{"compound": "AlAs4GaIn2", "space_group": "Pmm2", "system": "substitutional Sn impurity at the Ga site, 1 of 4 replaced", "method": "PET-MAD-S 1.6 (machine-learned potential)", "substitutional energy [eV]": 0.67}
{"compound": "HfTi3O8", "space_group": "Cm", "system": "N substituting for O (site 1 of 8), 1 in 24", "method": "PBEsol", "substitutional energy [eV]": 5.48}